DFT results

MgPb (space group Pmma) by DFT-PBEsol -> lattice constant a 5.336 Å, lattice constant b 3.542 Å, lattice constant c 5.336 Å, density 7.623 g/cm³, mean distance to the nearest neighbour 3.200 Å, shortest distance between two atoms 3.200 Å
SnGe3 (space group P3m1), (11-20) surface, 6.2 Å film, hydrogen-capped by DFT-PBE -> computed band gap 1.78 eV
zinc-blende cadmium monosulfide(1 1 0) surface (space group F-43m), 10.3 Å thick film by DFT-PBE -> electron affinity 4.33 eV; vs experiment: CdS (P63mc): electron affinity 4.5 eV (n-type)
Cs4SnGeI7Cl5 (space group P1) by PET-OMAD-S (machine-learned potential) -> formation energy -1.21 eV/atom